Calculated properties

SiC [P-6m2, #187] by PBE+D3(BJ) (remark: doubtful: it includes the strain energy of another functional's geometry) → energy per atom referenced to the P3m1 structure 1252 meV atom⁻¹